Simulation summary

| formula | symmetry | case | functional | remark | result |
|---|---|---|---|---|---|
| amorphous gallium zinc oxide with an atomic Ga:Zn ratio of 2:1 | - | Ga atom (bonded to 4 O; 3.34 Å from the defect) at an O vacancy (charge 0; the missing O was bonded to 2 Ga and 1 Zn; nearest metals Ga at 1.5 Å, Ga at 1.7 Å, Zn at 2.2 Å, Ga at 3.2 Å and Ga at 3.3 Å) | LAK on r2SCAN geometries | such values missed their lab check; a learned potential made the glass | ⁷¹Ga quadrupolar coupling constant C_Q -12.8 MHz |
| amorphous Al2O3 with 7.2×10¹⁴ OH/cm² | - | reaction O-H* + Mo(NMe2)4 → O-Mo(NMe2)3* + HNMe2 (Mo(NMe2)4 = tetrakis(dimethylamido)molybdenum) at a full inhibitor layer of bis(dimethylamino)dimethylsilane (bound by SiMe2(NMe2)2 + H* → SiC4H12N* + C2H7N; 1.8 per nm²), less one molecule per cell,, 1.11 nm² cell | HSE06-D3(BJ)//r2SCAN+rVV10 | not checked against measurements; its electronic state is in doubt; one patch of a glass that a learned potential made; the slab has a lower form | reaction energy from the separated reactants to the separated products -0.44 eV |
| β-Si3N4 | - | As substitutional on N, on the N site with 3 Si neighbours at a mean 1.74 Å, net spin 1 μB at charge -1 and 0 μB at charge -2, in a metastable form at charge -2 | HISS | one charge is never the lowest (negative U); such values missed their lab check | optical ionization energy (vertical) for electron detrapping from charge -2 2.78 eV; vertical photoluminescence energy for hole capture at charge -2 3.85 eV |
| substitutional chlorine impurity (Cl_O) in amorphous InGaZnO4 prepared by melt quenching at 3 K/ps | - | at an O site originally bonded to Ga at 1.87 Å, Zn at 2.06 Å, In at 2.12 Å | DD-PBE0 | a learned potential made the glass; not checked against measurements; one site in one model | ΔE_rxn of O vacancy filling (½Cl2 reference, charge 0 → +1, E_F = E_C, negative when favored) -2.03 eV; ΔE_rxn of O vacancy filling (½Cl2 reference, charge +2 → +1, E_F = E_C, negative when favored) -2.99 eV |
| one Ag adatom on free-standing graphene with a V2(H)4 divacancy, i.e. one H bonded to each of the 4 rim atoms | - | - | HSE06+rVV10 on r2SCAN+rVV10 geometries | not checked against measurements | ΔE‡ for passage through the sheet, relative to the landing site 2.56 eV |
| WSi2 thermal ALD with alternating W(C6H6)2 and SiH3CH3 pulses, W(C6H6)2 first, on Si-terminated tetragonal WSi2(112) | - | doses: 10 Pa for 2 s then 100 Pa for 10 s, with 5 s purges | a mean-field microkinetic model on r2SCAN+rVV10//rev-vdW-DF2 (worse than guessing on published processes) | this model missed its lab check; the model has no sink for the precursor's carbon, so any that stays limits growth; saturation is unsure, as dense layers rebuild the surface; no growth of WSi2, with solid SiC favoured; that may be false, as this functional puts deposition too far uphill | net growth per cycle (GPC) of Si at 300 °C 0.00 atoms/nm²; net growth per cycle (GPC) of W at 300 °C 0.00 atoms/nm²; net growth per cycle (GPC) of Si at 400 °C 0.00 atoms/nm²; net growth per cycle (GPC) of W at 400 °C 0.00 atoms/nm² |
| fourth transition state in the aqueous cleavage of the Ge-O bond of Ge(OH)3-OGe(OH)3 (a cluster model of GeO2) by water | - | 3 further explicit waters, in pure water, associative path; at this point: Ge-O breaks | ωB97M-V/SMD//B3LYP-D4 | - | WBI(Ge–O_leaving) 0.19; IAO partial charge of the central Ge 1.76 e; IAO atomic charge on the departing O atom -0.83 e |
| aqueous Si-C bond breaking with water as the reactant (Si(OH)2F-CH2SiH3 cluster for SiC or SiCO) | - | 3 further explicit waters, in pure water, associative path | r2SCAN-D4/SMD//B3LYP-D4 | this method missed its lab check | ΔG of the reactant complex vs. separated reactants (25 °C) 4.0 kJ/mol; Gibbs free energy of the intermediate (adduct) relative to the separated reactants at 25 °C 69.5 kJ/mol; relative Gibbs energy of TS2 at 25 °C (Si-C cleavage and 3 H transfers, separated reactants = 0) 152.6 kJ/mol; ΔG of the product complex vs. separated reactants (25 °C) -71.9 kJ/mol |
| Sn–O bond cleavage in Sn(OH)3-OSn(OH)3 (a cluster model of SnO2) by HF2⁻ in aqueous solution | - | no further explicit waters, etchant at 1 mol/L, a path on which the metal first binds the new group | ωB97M-V/SMD//B3LYP-D4 | this method missed its lab check; the change with temperature is unreliable; the metal has fewer neighbors than in many solids, so may react far more easily than its film; the metal may hold too few waters; with so few waters the separated reactants lie too high, so the etchant seems too reactive; ωB97M-V's barriers on metals are below measured ones; forms with a further bridge, which can be much lower, were left out | Gibbs free energy of activation ΔG‡ at 80 °C for the greatest climb from the reactants or any previously reached minimum (whether or not on the path) 111.7 kJ/mol; log₁₀(k_TST/s⁻¹) per bond (80 °C, [etchant] = 1 M) -3.7 |
| 4H-SiC | P6_3mc | P substitutional on Si neighboring the C self-interstitial, 4H polytype, charge -1, C1 but nearly Cs symmetry, local vibrational mode: the highest of 3, an asymmetric C-C-P stretch | RPBE at r2SCAN's lattice | - | ω_harm 1383 cm⁻¹ |
| amorphous SiO2 with 1.4 free OH per nm² | - | reaction Si* + H(Me2amd)(g) → Si(Me2amd)* + H* (on O) (Me2amd = N,N'-dimethylacetamidinate) at a top Si atom (originally bonded to 4 O), 1.45 nm² cell | r2SCAN+rVV10 | not checked against measurements; a state may be metastable; one patch of a glass that a learned potential made; the site is in a strained three-membered ring; the surface is metastable, as it has a lower form | energy of reaction for ligand uptake -1.63 eV |
| gas-phase reaction InMe2Cl + NH3 → InMeCl(NH2) + CH4 | - | - | ωB97M(2)//PBE0-D3(BJ) | not checked against measurements; the barrier from the reactants' complex may be much higher | single-step enthalpy barrier at 298 K from separated reactants 87.1 kJ/mol |